First-principles data

Pb<sub>3</sub>Li<sub>8</sub> [R-3m, rhombohedral], r2SCAN structure by LAK + Boltzmann transport with a constant mean free path (remark: the same calculation in r2SCAN missed its lab check; so anisotropic that a polycrystal's value can lie far from the mean) → apparent carrier density from the size of the mean Hall coefficient at 295 K 3.19 ×10²² cm⁻³, Hall mobility at 295 K per nm of mean free path 0.818 cm²/(V s)
clean Si(001)-(2×1) apart from the reaction site, reaction Al(CH3)2* → AlCH3* + CH3* (decomposition of an adsorbed fragment; the group's CH3 moves to a surface Si atom that is three or more bonds from its site, and its Al atom bonds to a surface Si atom that is two bonds from its site) at the two atoms of one dimer (Si-Al(CH3)2 and Si-CH3), 2.36 nm² cell by HSE06-D3(BJ)//r2SCAN+rVV10 (remark: r2SCAN+rVV10 missed its lab check on barriers; a state with two lone dangling bonds may have a lower, spin-polarized form; the surface rearranged as it relaxed) → activation barrier (from the start of the path) 0.34 eV, reverse barrier 1.38 eV, overall barrier (largest rise from any state to a later one) 0.41 eV
individual Ir atom on an uncovered TiN(100) substrate by transition-state theory on RPBE with r2SCAN+rVV10's prefactor (remark: the same calculation in r2SCAN+rVV10 missed its lab check on barriers; the program warned about an electronic state) → rate per path of hopping in the easiest direction (25 °C) 34000 s⁻¹, rate per path of hopping in the easiest direction (100 °C) 1.1e+06 s⁻¹, rate per path of hopping in the easiest direction (250 °C) 5.5e+07 s⁻¹, rate per path of hopping in the easiest direction (400 °C) 4.8e+08 s⁻¹
first transition state in the aqueous cleavage of the Si-Cl bond of Si(OH)3-Cl by HF2⁻, 3 further explicit waters, etchant at 1 mol/L, associative path; at this point: Si-F forms and H transfer by B3LYP-D4/C-PCM → Si-Cl distance (bond to the leaving group) 2.181 Å, magnitude of the imaginary frequency 187 cm-1, Si-F distance (forming bond) 2.121 Å, angle between the forming bond and the bond to the leaving group 174 degrees
NiSi [Pnma, orthorhombic], freestanding 0.84-nm-thick (001)-oriented thin film, 12 atomic layers, both faces Si-terminated and cut 0.59 Å above the next Ni layer, with 5.9 O atoms/nm² adsorbed in an ordered layer on the top face by PBEsol on rescaled r2SCAN geometries (remark: this method missed its lab check on elements' work functions) → work function (mean of the top and bottom faces) 4.93 eV
amorphous In-Ga-Zn oxide (In:Ga:Zn = 1:4:1), O atom (neighbours Ga at 1.98 Å (which has 5 O), In at 2.10 Å (5 O), Ga at 2.13 Å (4 O), In at 2.15 Å (6 O); 2.5 Å from the defect) at an O vacancy holding two H (charge +1; as H2; the missing O was bonded to 1 In and 2 Ga; nearest metals Ga at 2.1 Å, In at 2.5 Å, Ga at 2.6 Å, Ga at 2.9 Å and Ga at 3.4 Å) by HSE06 on r2SCAN geometries (remark: not checked against measurements; a learned potential made the glass; this form is never the stable one in HSE06) → isotropic ¹⁷O hyperfine coupling -29.1 MHz, principal ¹⁷O hyperfine value (smallest in size) -23.0 MHz, principal ¹⁷O hyperfine value (middle in size) -23.1 MHz, principal ¹⁷O hyperfine value (largest in size) -41.3 MHz
reaction SbCl<sub>2</sub>(NCO)(g) → SbCl(NCO)(g) + Cl(g) by CCSD(T)//ωB97X-D3(BJ) (remark: not checked against measurements) → bond dissociation energy at 0 K 3.39 eV
Ir [Fm-3m, cubic], Cl bound to a monovacancy by RPBE on rescaled r2SCAN geometries (remark: not checked against measurements; the small cell strains the interstitial, raising its energy) → log10 of the vacancies per host atom needed to trap half of the Cl (100 °C) -72.3, log10 of the vacancies per host atom needed to trap half of the Cl (400 °C) -40.8, log10 of the vacancies per host atom needed to trap half of the Cl (800 °C) -26.2
the gas-phase reaction Pb(OMe)4 → Pb(OMe)3 + OMe by a collision-limit estimate on ωB97M(2)//PBE0-D3(BJ) (remark: not checked against measurements) → log10 of an upper bound on the high-pressure rate constant in s⁻¹ (200 °C) -1.5, log10 of an upper bound on the high-pressure rate constant in s⁻¹ (300 °C) 2.1, log10 of an upper bound on the high-pressure rate constant in s⁻¹ (400 °C) 4.7
Y-substituted CaTiO<sub>3</sub> perovskite (2 Y replacing Ca, 1 Ca vacancy, 8-f.u. cell), lowest arrangement found, stress-free, space group Pm, pseudocubic axes a ≤ b ≤ c by DFT-LDA (remark: not checked against measurements) → lattice constant a 3.753 Å, lattice constant b 3.755 Å, lattice constant c 3.779 Å, volume per formula unit 53.22 Å³
aqueous OH⁻ etch step on SiN_x (cage cluster Si<sub>4</sub>(NH)<sub>6</sub>, Si-N bond broken at corner Si(NH<sub>2</sub>)-NH, other corners H-passivated), 3 further explicit waters, etchant at 1 mol/L, associative path by LC-ωPBE-D3(BJ)/SMD//B3LYP-D4 (remark: this method missed its lab check; the change with temperature is unreliable; ωB97M-V's Si-N barriers are far below those from measured etch rates) → log10 of the Eyring rate per bond in s⁻¹ (80 °C, 1 mol/L of etchant) 3.0
amorphous In-Ga oxide (In:Ga = 3:1), O atom (neighbours In at 2.02 Å (which has 4 O), In at 2.06 Å (6 O), In at 2.22 Å (6 O); 3.05 Å from the defect) at an O vacancy holding one H (charge +1; as H on metal; the missing O was bonded to 3 In and 1 Ga; nearest metals Ga at 1.8 Å, In at 2.3 Å, In at 2.4 Å, In at 2.8 Å and In at 3.7 Å) by r²SCAN (remark: not checked against measurements; a learned potential made the glass; without the cell's charged background, about 0.2 eV higher per unit of positive charge; with the core hole its sign may differ) → initial-state O 1s binding-energy shift (relative to its element's mean in the defect-free film) 0.45 eV, initial-state O 1s binding-energy shift (relative to the same atom without the defect) 0.15 eV
clean (-111) face of HfO<sub>2</sub> in the monoclinic phase, surface O atom (bonded to 2 Hf, and to Mo of the adsorbate; 0.2 Å above the adsorbate-free surface's top heavy atom) beside reacted MoF6 (split into F5Mo (on Hf and O) and F (on Hf)), coverage 0.76 per nm² by r2SCAN ΔSCF on r2SCAN+rVV10 geometries (remark: its lab check passed, but had no case like this; other products may be lower; less sure, as electrons probably drifted into a level that the hole pulls down) → core-level O 1s binding energy (from the vacuum level of the adsorbate-free surface, calibrated to one measured line) 537.11 eV, core-level O 1s binding-energy shift (relative to the substrate's own line) 1.63 eV, final-state (screening) part of the O 1s shift (relative to the substrate's own line) -0.13 eV
gaseous WCl5(AsH3)⁺, singlet, cation of: (arsine)pentachlorotungsten by ωB97X-D3(BJ) → shortest W-Cl distance (center to ligand) 2.203 Å, longest W-Cl distance (center to ligand) 2.251 Å, W-As distance 2.668 Å, smallest As-W-Cl angle 79 degrees, largest As-W-Cl angle 177 degrees, smallest Cl-W-Cl angle 89 degrees
gaseous iPrNH2, name: isopropylamine by r2SCAN-D4//ωB97X-D3(BJ) (remark: this method's mean absolute error is over its lab check's limit) → vertical ionization energy 9.12 eV
ZnGaInO<sub>4</sub> [P2/m, monoclinic], Mn<sub>Ga</sub>, Ga and Zn ordered in rows, charge +2, spin 1, about Cs symmetry, nucleus: O with 1 Mn at 1.67 Å and 2 Zn at 2.12 Å, 1.67 Å from the atom with the most spin by PBEsol on HSE06 geometries → isotropic ¹⁷O hyperfine coupling a -2.87 MHz, axial ¹⁷O hyperfine coupling b (A∥ = a + 2b) -11.7 MHz, quadrupole coupling eQVzz/h of ¹⁷O 6.06 MHz, net spin on the atom (in its Voronoi cell) 0.071 electrons